BaAg2GeSe2S2 [C2] | r2SCAN+rVV10 and r2SCAN | elastic stiffness constant C46 -4.2 GPa
Ni4TiGeO8 [F-43m] | r2SCAN+U and HSE06 | elastic stiffness constant C11 297 GPa | elastic stiffness constant C12 154 GPa | elastic stiffness constant C44 87.2 GPa
La2Ti2O7 [Cmc21] | r2SCAN meta-GGA | elastic stiffness constant C44 46.6 GPa | elastic stiffness constant C55 121 GPa | elastic stiffness constant C66 75.4 GPa
manganese iron vanadium oxide (MnFeV4O12) [C2] | r2SCAN+U and HSE06 | elastic stiffness constant C11 103 GPa | elastic stiffness constant C12 44.7 GPa | elastic stiffness constant C13 39.7 GPa | elastic stiffness constant C22 81.9 GPa | elastic stiffness constant C23 34.3 GPa | elastic stiffness constant C33 110 GPa
LaInO3 [P63cm] | r2SCAN meta-GGA | elastic stiffness constant C11 198 GPa | elastic stiffness constant C12 99.8 GPa | elastic stiffness constant C13 114 GPa | elastic stiffness constant C33 213 GPa | elastic stiffness constant C44 62.9 GPa
ordered Mg0.5Cd0.5S [Cm] | r2SCAN meta-GGA | elastic stiffness constant C44 25.1 GPa | elastic stiffness constant C55 20.3 GPa | elastic stiffness constant C66 13.9 GPa | elastic stiffness constant C15 3.1 GPa | elastic stiffness constant C25 6.9 GPa | elastic stiffness constant C35 -10.4 GPa
Y6MnSi2S14 [P3] | r2SCAN and PBEsol+U | elastic stiffness constant C15 -1.5 GPa
Ni2GaS3 [Cc] | r2SCAN+U and PBEsol+U | elastic stiffness constant C46 -8.3 GPa
La3Gd5O12 [I212121] | r2SCAN and HSE06 | elastic stiffness constant C44 60.7 GPa | elastic stiffness constant C55 60.3 GPa | elastic stiffness constant C66 58.7 GPa
AgGaGeSe4 [I-4] | r2SCAN+rVV10 and r2SCAN | elastic stiffness constant C11 55.0 GPa | elastic stiffness constant C12 20.1 GPa | elastic stiffness constant C13 34.5 GPa | elastic stiffness constant C33 51.3 GPa | elastic stiffness constant C44 25.7 GPa | elastic stiffness constant C66 19.3 GPa
silver magnesium gallium selenide (AgMgGaSe3) [Cm] | r2SCAN+rVV10 and r2SCAN | elastic stiffness constant C44 19.2 GPa | elastic stiffness constant C55 16.8 GPa | elastic stiffness constant C66 8.9 GPa | elastic stiffness constant C15 -0.6 GPa | elastic stiffness constant C25 -4.2 GPa | elastic stiffness constant C35 7.7 GPa
Ba2(NO3)(OH)3 [P-62m] | r2SCAN meta-GGA | elastic stiffness constant C11 76.2 GPa | elastic stiffness constant C12 43.2 GPa | elastic stiffness constant C13 28.6 GPa | elastic stiffness constant C33 91.5 GPa | elastic stiffness constant C44 3.9 GPa
CaSi7N10 [Pc] | r2SCAN meta-GGA | elastic stiffness constant C11 266 GPa | elastic stiffness constant C12 148 GPa | elastic stiffness constant C13 86.0 GPa | elastic stiffness constant C22 297 GPa | elastic stiffness constant C23 71.8 GPa | elastic stiffness constant C33 335 GPa
Ga2Te2Se [Cc] | r2SCAN+rVV10 and r2SCAN | elastic stiffness constant C11 50.0 GPa | elastic stiffness constant C12 23.2 GPa | elastic stiffness constant C13 11.5 GPa | elastic stiffness constant C22 68.7 GPa | elastic stiffness constant C23 14.6 GPa | elastic stiffness constant C33 96.1 GPa
K2ZnP4O12 [Cc] | r2SCAN meta-GGA | elastic stiffness constant C44 25.0 GPa | elastic stiffness constant C55 26.6 GPa | elastic stiffness constant C66 22.3 GPa | elastic stiffness constant C15 -3.9 GPa | elastic stiffness constant C25 7.4 GPa | elastic stiffness constant C35 -4.9 GPa
Zn2Al2S5 [P21] | r2SCAN meta-GGA | elastic stiffness constant C46 -0.1 GPa
Ba7Cl2F12 [P-6] | r2SCAN meta-GGA | elastic stiffness constant C11 93.6 GPa | elastic stiffness constant C12 45.6 GPa | elastic stiffness constant C13 39.5 GPa | elastic stiffness constant C33 89.4 GPa | elastic stiffness constant C44 24.7 GPa
bismuth copper manganese oxide (Bi2CuMnO6) [C2] | r2SCAN+U and HSE06 | elastic stiffness constant C11 188 GPa | elastic stiffness constant C12 68.8 GPa | elastic stiffness constant C13 85.6 GPa | elastic stiffness constant C22 209 GPa | elastic stiffness constant C23 90.6 GPa | elastic stiffness constant C33 242 GPa
LiNbO2 [R3m] | r2SCAN meta-GGA | elastic stiffness constant C11 450 GPa | elastic stiffness constant C12 114 GPa | elastic stiffness constant C13 31.0 GPa | elastic stiffness constant C33 276 GPa | elastic stiffness constant C44 29.4 GPa | elastic stiffness constant C14 17.4 GPa
bismuth scandium oxide (BiScO3) [R3c] | r2SCAN meta-GGA | elastic stiffness constant C11 183 GPa | elastic stiffness constant C12 87.4 GPa | elastic stiffness constant C13 31.1 GPa | elastic stiffness constant C33 123 GPa | elastic stiffness constant C44 38.2 GPa | elastic stiffness constant C14 18.9 GPa
MgSnAsP [Cc] | r2SCAN+rVV10 and r2SCAN | elastic stiffness constant C46 -0.4 GPa
MgHgSe2 [R3m] | r2SCAN+rVV10 and r2SCAN | elastic stiffness constant C11 77.3 GPa | elastic stiffness constant C12 43.3 GPa | elastic stiffness constant C13 36.6 GPa | elastic stiffness constant C33 76.9 GPa | elastic stiffness constant C44 12.4 GPa | elastic stiffness constant C14 -6.5 GPa
Y4O4Se3 [Amm2] | r2SCAN meta-GGA | elastic stiffness constant C11 199 GPa | elastic stiffness constant C12 52.2 GPa | elastic stiffness constant C13 48.3 GPa | elastic stiffness constant C22 205 GPa | elastic stiffness constant C23 61.0 GPa | elastic stiffness constant C33 146 GPa
ordered Hg0.5Cd0.5Te [Cm] | r2SCAN+rVV10 and r2SCAN | elastic stiffness constant C46 4.6 GPa
yttrium silver sulfide (Y5AgS8) [I-4] | r2SCAN meta-GGA | elastic stiffness constant C16 -14.9 GPa
RbVO2(SO4)·3H2O [P21] | r2SCAN meta-GGA | elastic stiffness constant C46 -1.8 GPa
Ag2GaBSe4 [I-4] | r2SCAN meta-GGA | elastic stiffness constant C16 0.3 GPa
CaBi2RuO6 [C2] | r2SCAN and HSE06 | elastic stiffness constant C44 35.5 GPa | elastic stiffness constant C55 37.1 GPa | elastic stiffness constant C66 23.1 GPa | elastic stiffness constant C15 20.3 GPa | elastic stiffness constant C25 5.7 GPa | elastic stiffness constant C35 9.3 GPa
Cd4OS3 [Pmn21] | r2SCAN meta-GGA | elastic stiffness constant C44 15.0 GPa | elastic stiffness constant C55 15.3 GPa | elastic stiffness constant C66 15.1 GPa
Ga2AlAsSe3 [Cm] | r2SCAN+rVV10 and r2SCAN | elastic stiffness constant C44 34.9 GPa | elastic stiffness constant C55 24.6 GPa | elastic stiffness constant C66 18.6 GPa | elastic stiffness constant C15 -1.2 GPa | elastic stiffness constant C25 4.8 GPa | elastic stiffness constant C35 -12.7 GPa
silver zinc indium sulfide (Ag2ZnIn2S5) [Cm] | r2SCAN meta-GGA | elastic stiffness constant C44 24.0 GPa | elastic stiffness constant C55 21.9 GPa | elastic stiffness constant C66 10.6 GPa | elastic stiffness constant C15 -1.7 GPa | elastic stiffness constant C25 -3.3 GPa | elastic stiffness constant C35 6.9 GPa
strontium zinc arsenide (Sr2ZnAs2) [Cmc21] | r2SCAN+rVV10 and r2SCAN | elastic stiffness constant C44 25.1 GPa | elastic stiffness constant C55 38.4 GPa | elastic stiffness constant C66 39.0 GPa